Calculated properties

PET-MAD-S 1.6 (machine-learned potential) predicts that a two-dimensional (2D) nanosheet of ZrTi₂Se₆ (remark: doubtful: the cell and its end members may not have kept one structure) has a mixing energy relative to isostructural TiSe₂ and ZrSe₂ sheets of 20.46 meV per atom.
GFN1-xTB (tight binding) gives a two-dimensional (2D) nanosheet of ordered Zr₀.₅Ti₀.₅Se₂ (remark: doubtful: the cell and its end members may not have kept one structure) a mixing energy relative to isostructural TiSe₂ and ZrSe₂ sheets of -51.40 meV per atom.
GFN1-xTB (tight binding) predicts that a two-dimensional (2D) nanosheet of ordered Zr₀.₇₅Ti₀.₂₅Se₂ (remark: doubtful: the cell and its end members may not have kept one structure) has a mixing energy relative to isostructural TiSe₂ and ZrSe₂ sheets of 16.24 meV per atom.